When 1T-zirconium(IV) telluride (P-3m1, trigonal) (+1.6% uniaxial strain parallel to [1-100]) is calculated with r²SCAN+D3(BJ), the D(E) averaged from about 0.2 eV below to about 0.2 eV above EF is 0.213 states/eV per atom, the mean magnitude of the group velocity on the Fermi surface is 3.683 10⁵ m/s, the strain-induced change in total energy is 1.671 meV per atom and the uniaxial stress (tension positive) is 1.095 GPa.

We ran LDA on Li2CuCl3 (I4/mmm) and found that its electron effective mass m* is 0.38 m_e.

We ran MACE-MPA-0+D3(BJ) (machine-learned potential) on NpO2F2 (R-3m) (+3% uniaxial strain along [11-20], other dimensions held) and found that its strain-induced change in total energy is 6.818 meV per atom and its uniaxial stress (tension positive) is 4.580 GPa.

We ran HSE06 on Fe2CoGe (P4/mmm) (remark: doubtful) and found that its lowest Γ-point phonon frequency excluding acoustic modes (imaginary reported as negative) is 172.9 cm⁻¹.

We ran MS-B86bl on AgAu2Fe4 (Cmmm) and found that its magnetization M is 1.57 μB per atom.

When α-manganous sulfate is calculated with r2SCAN, the distance from oxygen to the furthest atom in its first coordination sphere is 1.500 Å.

We ran AM05 on Mg2Ge (dimagnesium germanide) (Pnma, orthorhombic) and found that its D(E) averaged from about 0.4 eV below to about 0.4 eV above EF is 0.223 states/eV per atom.

We ran GLLB-SC on Ga2AlP3 (Cm, monoclinic) (at 1 GPa) and found that its computed smallest valence-to-conduction band gap at the same k-point is 2.557 eV.

When Ta3B4 (Immm) (-0.75% uniaxial strain along [001]) is calculated with r2SCAN, the D(E) averaged from about 0.2 eV below to about 0.2 eV above EF is 0.251 states/eV per atom, the strain-induced change in total energy is 1.013 meV per atom and the uniaxial stress (tension positive) is -4.043 GPa.

We ran PBEsol on SrPtAu4 (P-6m2, hexagonal) and found that its D(E) averaged from about 0.2 eV below to about 0.2 eV above EF is 0.260 states/eV per atom.

When Co2In (P63/mmc) is calculated with PET-OMat-S (machine-learned potential), the C44 is 12.39 GPa, the Poisson's ratio (Voigt–Reuss–Hill average) is 0.417, the polycrystalline longitudinal elastic wave velocity vl is 4.225 km s⁻¹, the polycrystalline shear wave velocity is 1.592 km s⁻¹ and the Debye temperature from elastic constants is 222.5 K.

We ran SOGGA on Pb5SnSe3S3 (P4/mmm, tetragonal) and found that its bulk modulus K is 59 GPa.